Calculations on monoclinic Ba3Sr3SnPb2Ge3 [C2] with PET-OMAD-S (machine-learned potential) yield a formation energy of -0.6 eV/atom.
Calculations on Ca substituting for Y (Ca_Y) (12-fold site) in tetragonal Y2Pt5Si2 [P4/mmm] (1 out of 8) with PET-MAD-S 1.6 (machine-learned potential) yield a substitution energy of 1.0 eV.
Calculations on a sheet of ZrSn2PtSe8 [C2] (2 layers) with r2SCAN+rVV10 yield an ionization potential of 6.2 eV.
Calculations on a (11-20)-oriented trigonal NiCuSn2 surface [P-3m1] (film 8.0 angstroms in thickness) with GGA-PBEsol yield a density of states within about 0.2 eV of the Fermi level of 0.649 states/eV per atom.